According to r2SCAN meta-GGA, the nitrogen-phosphorus pair (N_{i}–P_{C}) in 4H-silicon carbide [P6_3mc, no. 186] (ground-state configuration in each charge state) (remark: the pair may not be bound; not checked against measurements) has a lowest principal elastic dipole moment at charge +2 and EF = Ev (positive sign: defect expands the lattice) of 1.9 eV, an intermediate principal value of the elastic dipole tensor (positive = expansive) for charge state +2, Fermi level at the VBM of 29.2 eV and a maximum principal elastic dipole, charge +2, EF − E_VBM = 0 (positive for expansion) of 48.3 eV.
According to HSE06 hybrid DFT, a near-interface oxygen vacancy at SiO2/4H-SiC(11-20) (distance to interface 2 = 0.6 Å, in a-SiO2, nearest neighbors 1 × C, 1 × Si) (remark: one site in one model; this method missed its lab check) has a Fermi contact term of the C-13 hyperfine interaction on the highest-spin-density atom, charge state +1 of 100.9 MHz.
At the optB88-vdW//rev-vdW-DF2 level, the RuF2* ⟶ RuF* + F* dissociation on the mixed Ru/Si-terminated (110) facet of RuSi (CsCl type) (remark: this method puts whole depositions too far uphill) shows a reaction energy for separately adsorbed reactants and products of -0.89 eV.
According to LAK on r²SCAN geometries, Ge (Fd-3m) with B on 0.781% of the Ge sites (3.4×10²⁰ cm⁻³) (periodic array of neutral dopants, at the undoped r2SCAN lattice, no spin-orbit coupling, conduction band edge taken at L) (remark: the same calculation in HSE06 missed its lab check) has a calculated doping-induced change in the separation of the host-like conduction and valence band edges of -0.019 eV.